According to HSE06, Be2O7Si2Sr (space group Pmn21) has a calculated minimum direct band gap of 7.73 eV.

According to r²SCAN energies of spin-polarised determinants, NV in diamond (charge state −1, cap: Ge, side: Si, strain: (−1, +2, −1.5)%) has an E(S=0) − E(S=1) of 0.079 eV.

At the PBE level, MnAl (space group P4/nmm) shows a net spin moment of 0.00 μ_B/atom.

At the PET-MAD level, a (11-21)-oriented surface of IrLaSn (space group P-62m) shows an E_ads(CH4, molecular) (MLIP energies and geometries) of -0.43 eV and an E_ads(dissociated CH4, adjacent fragments, MLIP//MLIP) of -0.06 eV.

According to r²SCAN+rVV10, F4SrZn (space group I41/a) has a net spin moment of 0.00 μ_B/atom.

In experiments on AlP (F-43m), the band gap is 2.52 eV (zincblende, 300 K, indirect). At the GW (G0W0 from r²SCAN) level, zinc-blende AlP (space group F-43m) (start: r²SCAN) shows a calculated band gap Eg of 2.73 eV.

At the r²SCAN with spin-orbit coupling level, Be9Br2Se2Te6 (space group Pmm2) shows a r2SCAN spin splitting at the valence band maximum of 0.000 meV, a Rashba parameter at the VBM (r2SCAN) of 0.03 eV Å, a r²SCAN spin-splitting energy ΔE at the CBM of 0.000 meV, a CBM Rashba splitting parameter calculated with r²SCAN of 0.01 eV Å and a valence-band-edge valley splitting calculated with r²SCAN of 0.000 meV.

According to r²SCAN+rVV10, CsCuS2Zn (space group I-4m2) has a net spin moment of 0.00 μ_B/atom.

At the r2SCAN level, AgH2Na (space group I-42d) shows an average volume per atom of 13.1 A^3/atom.

At the r2SCAN level, A15 SnTa3 shows a heat of formation of -0.08 eV atom⁻¹.

At the r2SCAN level, IrPt2Sc2Zr3 (space group Ama2) (species: O2) shows an energy released on O2 uptake of 12.42 eV per molecule and an O2 uptake by weight in the first reaction step of 0.8 %.

According to PBEsol, HfO2: monoclinic HfO2 with 1 Ag, 1 F and 1 H added, in charge state +2, structure 458628 has a ΔE vs. initial structure of -1.19 eV.

At the PBE level, a (110)-oriented surface of CaPd2Y (space group Fm-3m) shows a specific surface energy of 0.84 J m-2.

According to r2SCAN, AuGaPt2 (space group P4/mmm) has an average volume per atom of 15.5 A^3/atom.

At the r2SCAN level, NaMgVO4 (space group Pnma) shows a ρ of 3.19 g/cm^3, an energy relative to the most stable decomposition products of 3 meV per atom and an atomization energy per atom of 5.35 eV atom⁻¹.

At the r2SCAN level, a (001)-oriented surface of BaPd2Y (space group Pmmn) shows a specific surface energy of 0.22 J m-2.